Calculated properties

Be2BPN4 [I-4] by the RPA on formation and cohesion (on PBEsol's orbitals) => formation energy E_f at the RPA level -1.11 eV atom⁻¹, atomisation energy per atom within the random phase approximation (RPA) 5.42 eV atom⁻¹
SrCeN2 [R-3m, No. 166] by the RPA on formation and cohesion (on PBEsol's orbitals) => formation energy E_f at the RPA level -1.31 eV atom⁻¹